Calculated properties

Task: estimate the r2SCAN result for a neutral selenium-on-sulfur antisite (site 2 of 3) in Zr2S3Se (space group P3m1) (24-atom supercell).
Answer: density of states within about 0.4 eV of the Fermi level 0.126 states/eV per atom

Task: estimate the LDA result for TaVF (space group Cm).
Answer: density of states within about 0.2 eV of the Fermi level 0.519 states/eV per atom, mean Fermi velocity 3.700 10⁵ m/s, shear modulus (Hill average) 67.74 GPa, Young's modulus (Hill average) 179.3 GPa, Poisson's ratio (Hill average) 0.324 and longitudinal speed of sound in a polycrystal 4.913 km/s

Task: estimate the r2SCAN+D3(BJ) result for a freestanding sheet of BiSbSe3 (space group R3m) (thickness of 2 layers).
Answer: cleavage energy 0.32 J/m2

Q: What does PET-OMAD-S (machine-learned potential) give for the cesium hexaiodostannate(111) surface (space group Fm-3m) (t_film = 20.0 Å)?
A: The surface energy is 0.04 J/m2.

Q: What does optB88-vdW give for Ba3Al3SiGe2 (space group R32) (remark: doubtful: it includes the strain energy of another functional's geometry)?
A: The formation energy is -0.55 eV/atom.

Task: estimate the PBE result for a bismuth dopant on a tin site in chalcopyrite zinc tin phosphide (space group I-42d) (1 of 8 replaced) (remark: doubtful: it includes the strain energy of another functional's geometry).
Answer: substitution energy 1.31 eV

Q: What does PET-OMAD-S (machine-learned potential) give for an yttrium dopant on a hafnium site (site 1 of 2) in D024 HfPt3 (1 of 8 replaced)?
A: The substitution energy is 0.34 eV.

Q: What does PBE+D4 give for a neutral oxygen interstitial in CaAu5 (space group F-43m) (24-atom supercell)?
A: The density of states within about 0.4 eV of the Fermi level is 0.269 states/eV per atom.